First-principles data

AuSn5P4 (001) [I4/mmm], 13.8 Å thick film / DFT-r2SCAN / average distance from each atom to its closest neighbor 2.671 Å / geometric slab thickness excluding atomic radii 11.06 Å / shortest interatomic distance 2.636 Å
Sr2YS3 [P-3m1], neutral vacant Y site, 24 atoms/cell / r²SCAN+SOC / D(E) averaged from about 0.4 eV below to about 0.4 eV above E_F 0.172 states/eV per atom
TaNb5Mo6 [Immm] / MACE-MPA-0 (machine-learned potential) (remark: without LO-TO splitting) / maximum zone-center phonon frequency (no LO-TO splitting) 245 cm-1
Hf3ZrO2 [Imma] / DFT-PBEsol / D(E) averaged from about 0.4 eV below to about 0.4 eV above E_F 0.486 states/eV per atom / highest zone-center phonon frequency of the computed cell 523.1 cm-1
AgCd2GaSe4 [I-42m], Ge on the Ga site, 1-in-5 replacement / DFT-HSE06 (remark: doubtful) / total magnetization of the cell 1 μ_B
V5WRu4 [P4/mmm], (110) surface, 4.2 Å film / DFT-PBEsol / WF 4.7 eV
Zr3Al2O (001) [P4_132], 3.7 Å thick film / optPBE-vdW / WF 3.6 eV
Hf2TaNbCr2N6 [C2] / HISS / total magnetic moment per atom 0.5 μB/atom
TiSi3C4 [Amm2] / DFT-r2SCAN / lattice parameter a 3.132 Å / b-axis length 6.315 Å / unit-cell parameter c 8.919 Å
CaMnRhP2 (100) [I-4m2], 7.9 Å thick film / DFT-PBEsol (remark: doubtful) / average distance from each atom to its closest neighbor 2.409 Å / geometric slab thickness excluding atomic radii 6.107 Å / shortest interatomic distance 2.231 Å
Sc3Zn4Al2 (001) [C2/m], 21.8 Å thick film / BLYP / D(E) averaged from about 0.2 eV below to about 0.2 eV above E_F 0.613 states/eV per atom
Cd2Hg2ZnS5 [F222], Al on the Hg site, 1-in-6 replacement / DFT-r2SCAN / lattice parameter a 5.764 Å / b-axis length 5.785 Å / unit-cell parameter c 29.00 Å / average nearest-neighbor distance at the 4-coordinate dopant site 2.283 Å / per-atom volume change ΔV/V_0 -0.718 %
SrCaAg3 (001) [Cmcm], 9.3 Å thick film / r²SCAN+SOC / WF 3.2 eV
Ti4Ru5Ga [P4/mmm] / DFT-r2SCAN / lattice parameter a 3.065 Å / unit-cell parameter c 15.15 Å
Cs3RbPd2Se4 [Cm] / vdW-DF-cx / hole conductivity effective mass (directional harmonic mean) 1.224 m₀
Cs2RhF4Cl2 [I4/mmm], neutral vacant Cl site, 36 atoms/cell / HISS / theoretical energy gap between occupied and unoccupied states 1.853 eV / total magnetization of the cell 3 μ_B / largest atomic spin magnetic moment 0.751 μ_B
EuAg4In8 [C2/m] / HSEsol / D(E) averaged from about 0.4 eV below to about 0.4 eV above E_F 0.282 states/eV per atom / near-E_F spin polarization 0.47 % / largest atomic spin magnetic moment 7.017 μ_B
NiFe2Se4 [C2/m] / DFT-HSE06 (remark: doubtful) / total magnetic moment per atom 0.7 μB/atom
Sc2Rh5B2Si [P4/mbm], Ge on the Si site, 1-in-4 replacement / AM05 (remark: doubtful: it includes the strain energy of another functional's geometry) / substitution energy E_sub 0.7 eV
HfZr4Zn5 [P4/mmm], (110) surface, 4.6 Å film / DFT-r2SCAN / average distance from each atom to its closest neighbor 2.837 Å / geometric slab thickness excluding atomic radii 2.609 Å / shortest interatomic distance 2.802 Å
AgZnInSe3 [Cm], Tl substituting for In, 1 in 6 / PET-MAD-S 1.6 (machine-learned potential) / substitution energy E_sub 1.1 eV
La5Ir2Sn [Fmmm], neutral vacant La site (3-fold site), 32-atom supercell, elemental reference states / N12 (remark: doubtful: it includes the strain energy of another functional's geometry) / formation enthalpy 2.5 eV
MnPd2Ga [P4/mmm], neutral vacant Mn site, 32 atoms/cell / DFT-r2SCAN / D(E) averaged from about 0.4 eV below to about 0.4 eV above E_F 0.398 states/eV per atom / near-E_F spin polarization -26.88 % / total magnetization of the cell 32.18 μ_B / largest atomic spin magnetic moment 4.285 μ_B
Sr2TiRuO6 [Fm-3m], neutral Ti-on-Sr antisite defect, 40 atoms/cell / r²SCAN+D3(BJ)-ATM / D(E) averaged from about 0.4 eV below to about 0.4 eV above E_F 0.205 states/eV per atom / near-E_F spin polarization -91.24 % / total magnetization of the cell 6 μ_B / largest atomic spin magnetic moment 1.188 μ_B